Calculated properties

a single Zn adatom on Zn(0001) was studied in r2SCAN+rVV10, where its nearest-neighbour distance to Zn at the saddle point for the most facile hop equals 2.71 Å, its height above the topmost atom of the clean surface at the saddle point of the lowest-barrier hop equals 2.47 Å, its atoms-in-molecules (AIM) charge at the saddle point of the minimum-barrier hop equals 0.01 e and its magnitude of the Hirshfeld atomic spin population N↑ − N↓ of the adatom at the easiest hop's saddle point equals 0.00 Bohr magnetons. An In atom (bonded to 5 O; 3.10 Å from the defect) at interstitial H (charge -1; as H on metal; nearest metals Ga at 1.6 Å, In at 2.9 Å, Zn at 2.9 Å, In at 3.1 Å and Zn at 3.1 Å) in low-density non-crystalline InGaZnO₄ (mass density 4.75 g/cm³) was studied in HSE06 on r2SCAN geometries (remark: such values missed their lab check, which had only other elements; a learned potential made the glass; the structure isn't a minimum in HSE06; usually not the lowest form at this charge; includes a lasting rearrangement of the glass), where its C_Q (e²qQ/h) of ¹¹⁵In equals 217 MHz. Within HISS, the N dopant at the O site of amorphous In-Zn-O with cation ratio In:Zn = 5:1 (In–O bond distances of 2.09, 2.10 and 2.16 Å at this oxygen site before the defect is introduced) (remark: a learned potential made the glass; not checked against measurements, and a related check on crystals missed; a single hole may be bound too weakly; one site in one model; may include the glass's own relaxation) is found to have a transition level ε(1+/0) measured down from the CBM of 0.01 eV, a transition level ε(0/1−) measured down from the CBM of 1.04 eV, a transition level ε(1+/0) measured from the VBM of 2.80 eV and a transition level ε(0/1−) measured from the VBM of 1.77 eV. An O atom (bonded to 4 Zn; 3.59 Å from the defect) at interstitial H (charge +1; as a hydroxyl; nearest metals Zn at 2.5 Å, Zn at 2.5 Å, Zn at 2.7 Å, Zn at 2.9 Å and Zn at 3.2 Å) in a-GaZnO (Ga:Zn = 1:2) was studied in r2SCAN meta-GGA (remark: such values missed their lab check; a learned potential made the glass; includes a lasting rearrangement of the glass; the sign means little, as η is near 1), where its oxygen-17 quadrupolar coupling C_Q equals -1.60 MHz and its EFG asymmetry parameter η equals 0.96. the fcc Cu(111) / about 10 Å of melt-quenched Ta / fcc Cu(111) junction (E_min of 3 small samples, layers bottom to top, close-packed rows parallel, leads mutually aligned) was studied in r2SCAN meta-GGA (remark: a learned potential made the glass; the film is partly ordered), where its average Bader charge of Ta atoms in the interlayer equals 0.14 e. Within DFT-LDA, wurtzite AlN co-doped with Zn (12.5% of cation sites) and Ti (12.5% of cation sites) (stress-free, Al₃₆Zn₆Ti₆N₄₈ SQS supercell, one configuration) is found to have a vL along c at constant D of 9.22 km s⁻¹. a capacitor at V = 0 (film: wurtzite Zn₀.₆₇Mg₀.₃₃O (0001), both electrodes: TaN (111) with N termination) (ordered-alloy slab of 8 cation planes, minority cations forming zigzag chains, NaCl-structure TaN strained to fit the slab, abrupt single-domain approximation, interface where the polarization points into the slab) was studied in r2SCAN+rVV10 (remark: not checked against measurements; an electrode reconstructed), where its interlayer spacing between the last cation layer of the film and the first electrode layer equals 2.86 Å, its corrugation of the electrode plane nearest the film equals 0.01 Å, its total Bader charge in the interface-side half of the electrode slab equals 2.51 e/nm², its ⟨q_Bader⟩ of the film's outermost O atoms equals -1.37 e and its maximum protrusion of film oxygen beyond the film's outermost cations equals 0.57 Å. A Ga atom (bonded to 5 O; 3.88 Å from the defect) at an O vacancy (charge 0; the missing O was bonded to 3 Ga; nearest metals Ga at 1.4 Å, Ga at 1.6 Å, Ga at 2.3 Å, Zn at 3.2 Å and Ga at 3.3 Å) in a-GaZnO (Ga:Zn = 2:1) was studied in HSE06 on r2SCAN geometries (remark: such values missed their lab check; a learned potential made the glass), where its ⁷¹Ga quadrupolar coupling constant C_Q equals -17.0 MHz. Within r2SCAN meta-GGA, an O atom (neighbours Ga at 1.90 Å (which has 4 O), Zn at 1.99 Å (4 O), Zn at 2.14 Å (3 O), In at 2.19 Å (5 O); 3.0 Å from the defect) at an O vacancy (charge +1; the missing O was bonded to 2 In and 2 Zn; nearest metals Zn at 2.0 Å, Zn at 2.0 Å, In at 2.5 Å, In at 2.7 Å and Zn at 2.8 Å) in amorphous mixed oxide of indium, gallium and zinc in the atomic proportions 5:1:3 (remark: a learned potential made the glass; it may ionize in a larger cell; this form is never the stable one in HSE06) is found to have an atomic s spin population ρs in the PAW sphere of 0.008 electrons and a spin-up minus spin-down p occupancy of the atom's PAW sphere of 0.036 electrons. The reaction MoO2Cl2 → MoOCl2* + O* at a full inhibitor layer of hexafluoroacetylacetone (enol) (bound by Hhfac → C5HO2F6* + ½ H2; 2.6 per nm²) on pristine Mo(110) (1.54 nm² supercell, gas pressure 10 Pa) was studied in transition-state theory on rev-vdW-DF2//r2SCAN+rVV10 (remark: not checked against measurements; from a constrained structure, not a true saddle; other bonds change too; the inhibitors move aside, over an unknown barrier; the rate leaves out the wait in a deeper state, so may be far too fast; the top may be a constrained point on the way into the layer; with estimated vibrations), where its log10 of the net rate per site in s⁻¹ at 250 °C, ignoring competing reactions equals -10.8, its log10 of the net rate per site in s⁻¹ at 400 °C, ignoring competing reactions equals -8.5 and its log10 of the net rate per site in s⁻¹ at 550 °C, ignoring competing reactions equals -7.0. Within r2SCAN-D4/SMD//B3LYP-D4, the aqueous reaction H3PO4 + Ge(OH)4 → H2O + P(O)(OH)2(OGe(OH)3) (undissociated molecules at 1 mol/L in pure water, no explicit solvent) (remark: checked against only a few measurements) is found to have a G(products) − G(reactants) at 25 °C of 7.5 kJ mol⁻¹. Within DFT (PBEsol), rutile TiO2 ((111) film clamped to the lattice of RhO2, space group C2/m, the ideal rutile cell's axes a ≤ b) (remark: not checked against measurements; its symmetry isn't settled) is found to have a lattice constant a of 4.537 Å, a b-axis lattice constant of 4.537 Å, a unit-cell edge length c of 2.970 Å, a Vf.u. of 30.55 Å³ and a largest absolute difference between a cell angle and 90° of 1.7 degrees. Within rev-vdW-DF2, CH₃CH(CH₃)O adsorbed on Al-terminated γ-TiAl(110) is found to have a q_ads (Bader) of -0.98 e, an adsorption-induced work function shift Δφ for a surface area of 1.37 nm² per adsorbate of -0.48 eV and a highest harmonic wavenumber of the adsorbate of 3018 cm⁻¹. An O atom (neighbours Zn at 1.90 Å (which has 4 O), Zn at 1.96 Å (4 O), In at 2.18 Å (5 O), In at 2.44 Å (6 O); 1.56 Å from the defect) at an O vacancy (charge +2; the missing O was bonded to 3 In and 2 Zn; nearest metals In at 2.0 Å, In at 2.4 Å, Zn at 2.5 Å, Zn at 2.7 Å and In at 2.7 Å) in a-InZnO (In:Zn = 1:1) (1 eV broadening applied, energy calibrant: measured ZnO peak) was studied in LAK with a full core hole on r2SCAN geometries (remark: not checked against measurements; a learned potential made the glass), where its σ_peak (O K-edge absorption, 1st of 2 peaks) equals 1.04 Mb and its σ_abs at O K-edge peak 2 of 2 equals 0.74 Mb. An O atom (bonded to 3 In and 1 Zn; 2.48 Å from the defect) at interstitial H (charge +1; as a hydroxyl; nearest metals In at 2.5 Å, In at 2.7 Å, In at 2.7 Å, In at 2.7 Å and Zn at 2.7 Å) in amorphous mixed oxide of indium, gallium and zinc in the atomic proportions 2:2:1 was studied in HSE06 on r2SCAN geometries (remark: such values missed their lab check; a learned potential made the glass; includes a lasting rearrangement of the glass), where its oxygen-17 quadrupolar coupling C_Q equals 1.54 MHz. A C atom (bonded to H, 2 C and Mg; one of 7 alike) of intact adsorbed MgCp2 on NH₂/NH-terminated β-Si₃N₄(0001) with 6.0 NH₂ nm⁻² and 6.0 NH nm⁻² (θ = 0.67 nm⁻²) was studied in r2SCAN on r2SCAN+rVV10 geometries (remark: partly dissociated, with a bond stretched by over 18%), where its Bader charge on C in the ground state equals -0.11 e, its final-state Bader charge of C, including the core-hole charge equals -1.26 e, its extra electrons in the adsorbate's Bader volumes with the core hole relative to the ground state (overestimate of charge transfer) equals 0.08 and its range of initial-state C 1s core-level shifts among like atoms (max − min) equals 0.34 eV.